DFT results

- Na4LiF5 (space group R-3m), Li_{Na}⁰ defect (site 2 of 2), 30-atom supercell, referenced to the pure elements: PBE+D3(BJ) (remark: doubtful: it includes the strain energy of another functional's geometry) formation enthalpy -0.2 eV
- Na5InS4 (space group P21/m): PBEsol volume per atom 23 Å^3/atom